DFT results

| crystal | space group | system | functional | remark | result |
|---|---|---|---|---|---|
| wurtzite AlN | P63mc | Ca on Al's site next to Sc on Al's site, charge +1, spin 1, about Cs symmetry, nucleus: N with 4 Al at 1.86 to 1.91 Å, 2.79 Å from the atom with the most spin, mean of 2 alike | HSE06 | - | isotropic ¹⁴N hyperfine coupling a 2.17 MHz; axial ¹⁴N hyperfine coupling b (A∥ = a + 2b) 1.77 MHz; quadrupole coupling eQVzz/h of ¹⁴N -0.11 MHz; field-gradient asymmetry η 0.78; net spin on the atom (in its Voronoi cell) 0.061 electrons; net s spin on the atom (in its PAW sphere) 0.002 electrons |
| BN | F-43m | complex of Mg at the B position and Mg at the B position, charge -1, spin 1/2, about C2v symmetry, nucleus: N with 4 B at 1.55 to 1.57 Å, 5.15 Å from the atom with the most spin, mean of 2 alike | r²SCAN on HSE06 geometries | in a test radical the isotropic part was over 25% off the all-electron value | isotropic ¹⁴N hyperfine coupling a 2.14 MHz; axial ¹⁴N hyperfine coupling b (A∥ = a + 2b) 1.10 MHz |
| GaN | - | Hg at the Ga position, charge 0, spin 1/2, about Cs symmetry, nucleus: N with 3 Ga at 1.94 to 1.95 Å and 1 Hg at 2.32 Å, with the most spin | DD-PBE0 on HSE06 geometries | - | isotropic ¹⁴N hyperfine coupling a 20.8 MHz; axial ¹⁴N hyperfine coupling b (A∥ = a + 2b) 26.6 MHz; quadrupole coupling eQVzz/h of ¹⁴N 3.90 MHz; net spin on the atom (in its Voronoi cell) 0.545 electrons |
| beta-Si3N4 | - | Ag at the Si position, charge 0, spin 3/2, about Cs symmetry, nucleus: N with 2 Si at 1.73 Å and 1 Ag at 1.97 Å, with the most spin | HSE06 | - | isotropic ¹⁴N hyperfine coupling a 17.5 MHz; axial ¹⁴N hyperfine coupling b (A∥ = a + 2b) -6.77 MHz; quadrupole coupling eQVzz/h of ¹⁴N -1.27 MHz; field-gradient asymmetry η 0.70; net spin on the atom (in its Voronoi cell) 0.758 electrons; net s spin on the atom (in its PAW sphere) 0.028 electrons |